DFT results

r²SCAN-D4/SMD//B3LYP-D4 gives the Si-N bond-breaking reaction between the SiON model cluster Si(OSiH$_{3}$)(NH$_{2}$)$_{2}$-NHSiH$_{3}$ and water in aqueous solution (3 further explicit waters, in pure water, associative path) (remark: this method missed its lab check) a Gibbs energy of the reactant complex relative to the separated reactants (25 °C) of 8.4 kJ/mol, a Gibbs energy of the first transition state relative to the separated reactants (Si-O forms, 25 °C) of 69.4 kJ/mol, a Gibbs energy of the first intermediate relative to the separated reactants (adduct, 25 °C) of -17.5 kJ/mol, a Gibbs energy of the second intermediate relative to the separated reactants (adduct, 25 °C) of 23.9 kJ/mol, a Gibbs energy of the third intermediate relative to the separated reactants (adduct, 25 °C) of 2.0 kJ/mol and a Gibbs energy of the fourth transition state relative to the separated reactants (Si-N breaks, 25 °C) of 8.0 kJ/mol.
ωB97M-V/SMD//B3LYP-D4 gives the cleavage of the Ge–Si bond by HF in water for the GeF$_{3}$-SiH$_{3}$ cluster model of SiGe (3 further explicit waters, etchant at 1 mol/L, associative path) (remark: this method missed its lab check) a Gibbs energy of the reactant complex relative to the separated reactants (25 °C) of 14.6 kJ/mol, a Gibbs energy of the first transition state relative to the separated reactants (Ge-F forms and H transfer, 25 °C) of 17.3 kJ/mol, a Gibbs energy of the intermediate relative to the separated reactants (adduct, 25 °C) of 8.5 kJ/mol, a Gibbs energy of the second transition state relative to the separated reactants (Ge-O forms, Ge-Si breaks and H transfer, 25 °C) of 180.7 kJ/mol and a Gibbs energy of the product complex relative to the separated reactants (25 °C) of -22.8 kJ/mol.
ωB97M-V/SMD//B3LYP-D4 predicts that Si–N bond cleavage by aqueous HF$_{2}$⁻ in the silicon nitride cluster model SiF$_{3}$-NHSiH$_{3}$ (3 further explicit waters, etchant at 1 mol/L, associative path) (remark: this method missed its lab check) has a Gibbs energy of the reactant complex relative to the separated reactants (25 °C) of 22.6 kJ/mol, a Gibbs energy of the first intermediate relative to the separated reactants (adduct, 25 °C) of -20.7 kJ/mol, a Gibbs energy of the second intermediate relative to the separated reactants (adduct, 25 °C) of -7.5 kJ/mol, a Gibbs energy of the third transition state relative to the separated reactants (Si-O forms, 25 °C) of -3.2 kJ/mol, a Gibbs energy of the third intermediate relative to the separated reactants (adduct, 25 °C) of -54.9 kJ/mol and a Gibbs energy of the fourth transition state relative to the separated reactants (Si-N breaks and H transfer, 25 °C) of -30.6 kJ/mol.
PBE0-D3(BJ)/SMD//B3LYP-D4 predicts that Si-Si bond cleavage in SiH$_{2}$(OH)-Si(SiH$_{3}$)$_{3}$ (a cluster model of silicon) by F⁻ in aqueous solution (3 further explicit waters, etchant at 1 mol/L, associative path) (remark: this method missed its lab check) has a Gibbs energy of the reactant complex relative to the separated reactants (25 °C) of 14.7 kJ/mol, a Gibbs energy of the first transition state relative to the separated reactants (Si-F forms, 25 °C) of 39.5 kJ/mol, a Gibbs energy of the first intermediate relative to the separated reactants (adduct, 25 °C) of 35.1 kJ/mol, a Gibbs energy of the second transition state relative to the separated reactants (Si-Si breaks, 25 °C) of 49.4 kJ/mol, a Gibbs energy of the second intermediate relative to the separated reactants (with the bond broken and a new group on the center, 25 °C) of 12.9 kJ/mol and a Gibbs energy of the third transition state relative to the separated reactants (H transfer, 25 °C) of 22.4 kJ/mol.